## As_Si defect 3.0 Å beneath the Co/Si-terminated (100) surface of CoSi
r2SCAN+rVV10 on rescaled rev-vdW-DF2 geometries results
remark: the same calculation in rev-vdW-DF2 missed its lab check on pure metals; the slab may have a lower magnetic state; the clean slab may be magnetic
As-on-Si defect formation energy E_f (chemical potentials: gas-phase AsH3 − 3/2 H2 for As, elemental solid for Si): 0.81 eV

## C in place of one Si atom in the top plane of the Ni/Si-terminated NiSi(111) surface, axes b < a < c, C relaxes off the site
rev-vdW-DF2 results
remark: this method missed its lab check on pure metals
E_sub (C from CH4(g) − 2 H2(g), Si to Si(s)): 3.43 eV
ΔE_seg (this site minus the equivalent site at 4.9 Å depth): -0.78 eV

## single Al-for-Mo substitution 0.1 Å deep in the Mo/Si-terminated (110) slab of tetragonal MoSi2
BEEF-vdW on rescaled rev-vdW-DF2 geometries results
remark: the same calculation in rev-vdW-DF2 missed its lab check on pure metals
E_f(Al_Mo) with respect to solid Al and Mo: 0.82 eV
ΔE_seg (this site minus the equivalent site at 4.6 Å depth): -2.44 eV

## Ni-substituted θ-CuAl2(001) (Al-terminated, one Al → Ni, site depth 4.7 Å)
r2SCAN+rVV10 on rescaled rev-vdW-DF2 geometries results
remark: the same calculation in rev-vdW-DF2 missed its lab check on pure metals
energy change on replacing one Al with Ni (solid Al and ferromagnetic solid Ni reservoirs): 0.02 eV

## Ge_Mo substitutional defect in the outermost plane of the stepped Mo(321) facet
BEEF-vdW on rescaled rev-vdW-DF2 geometries results
remark: the same calculation in rev-vdW-DF2 missed its lab check on pure metals
E_f(Ge_Mo) with respect to solid Ge and Mo: -1.90 eV
ΔE_seg (this site minus the equivalent site at 4.0 Å depth): -2.06 eV

## single Ga-for-Ta substitution 0.8 Å under the terminating Si plane of TaSi2(10-12), Ga relaxes off the site
RPBE on rescaled rev-vdW-DF2 geometries results
remark: the same calculation in rev-vdW-DF2 missed its lab check on pure metals
Ga-on-Ta defect formation energy E_f (chemical potentials: gas-phase GaH3 − 3/2 H2 for Ga, elemental solid for Ta): 0.56 eV
ΔE_seg (this site minus the equivalent site at 4.2 Å depth): -2.14 eV

## amorphous Cu50Ta50 with one Ta atom replaced by Na, mean over sites
r2SCAN results
remark: not checked against measurements; a learned potential made the glass; only 2 sites gave a value
substitution energy relative to bulk Na and bulk Ta: 2.61 eV

## one F-for-Si substitution 2.5 Å deep in tetragonal WSi2(112) with Si termination
BEEF-vdW on rescaled rev-vdW-DF2 geometries results
remark: the same calculation in rev-vdW-DF2 missed its lab check on pure metals; metastable, as the impurity lies over 1 eV lower away from the site
E_sub (F from HF(g) − ½H2(g), Si to Si(s)): 3.44 eV
ΔE_seg (this site minus the equivalent site at 4.4 Å depth): -0.10 eV